Simulation summary

Formula, Symmetry, System, measured, Method, Remark, Result
TiSiO4, "Cmmm, No. 65", at 5 GPa, -, PBEsol, without LO-TO splitting, highest zone-center phonon frequency 872 cm⁻¹
B2PN, "I-42d, No. 122", -, -, vdW-DF2, -, volume 9.0 Å³ per atom
HfV3Ru4, P4/mmm, -, -, AM05, doubtful: it includes the strain energy of another functional's geometry, formation energy -0.27 eV per atom
Zn7S4TeSe2, "Cm, No. 8", -, -, PBEsol, -, volume 21.2 Å³ per atom
In3GaSe4, "R3m, No. 160", +1.5% biaxial strain in the (0001) plane, -, r2SCAN+D3(BJ), -, volume 28.8 Å³ per atom
NiSnSb, "R-3m, No. 166", -, -, LDA, -, volume 20.0 Å³ per atom
CuO, Pca21, on the lattice of SnO, unstrained CuO (C2/c): ordered moment = 0.65 μB (for Cu), rVV10, -, density of states within about 0.4 eV of the Fermi level 0.875 states/eV per atom; spin polarisation near the Fermi level -4.23 %; largest spin moment on one atom 0.206 μB
B5Al2P4As3, "R3m, No. 160", -, -, r2SCAN, -, density of states within about 0.4 eV of the Fermi level 0.087 states/eV per atom